Calculated properties

clean (110) surface of NiAl, Si atom (in Cl5Si2; bonded to 2 Cl and Si, and to Ni of the surface) of reacted Si2Cl6 (split into Cl5Si2 (on Ni) and Cl (on Al and Ni)), coverage 1.08 × 10¹⁴ cm⁻² / PBEsol ΔSCF on r²SCAN+rVV10 geometries (remark: its lab check passed, but had no case like this; other products may be lower) / Si 2p3/2 core-level binding energy (CLBE, Fermi-level reference, aligned to one measured peak) 101.01 eV
interstitial H atom in the vicinity of the a-HfO₂/a-In₃GaZn₂O₈ interface, 2.9 Å inside a-HfO₂ from interface 2, coordinated by 1 O (q = +1) or by 2 Hf and 1 Zn (q = -1) / HSE06 (remark: one site in one model; shallow levels aren't counted) / stable charge state q for any EF in the a-In₃GaZn₂O₈ gap 1 e